Simulation summary

| Formula | Symmetry | Functional | Bulk modulus [GPa] |
|---|---|---|---|
| Ga3P2Sb | Imm2 | DFT-PBEsol | 71 |
| CTaV | Cm | PET-OMat-S (machine-learned potential) | 250 |
| MgO2 | Pa-3 | DFT-PBEsol | 139 |
| CuRu4Ta3 | Pmmm | DFT-PBEsol | 264 |
| BrO3Rb | R3m | DFT-PBEsol | 20 |
| H4KNa3Pt2 | P-4m2 | PET-OMAD-S (machine-learned potential) | 20 |
| Rb2PdF6 | P-3m1 | vdW-DF2 | 30 |
| Mg3O4Zn | P-43m | DFT-PBEsol | 127 |
| LaAgO | P4/nmm | hybrid DFT (HSE06) | 58 |
| Ti3RhMnCo | I4/mmm | MACE-MPA-0 (machine-learned potential) | 168 |
| CsGeRbS4Th | P2/m | MACE-MPA-0 (machine-learned potential) | 37 |
| InPt2Te3 | P-3m1 | PET-MAD-S 1.6 (machine-learned potential) | 34 |